Calculated properties

diffusion of Mg along the Σ9 (221)[1-10] symmetric tilt grain boundary of fcc Cu | RPBE (remark: the same calculation in r2SCAN missed its lab check; may depend on the cell's width) | Mg interstitial(cy) migration barrier along [1-10]: 0.50 eV | Mg interstitial(cy) migration barrier along [11-4]: 0.75 eV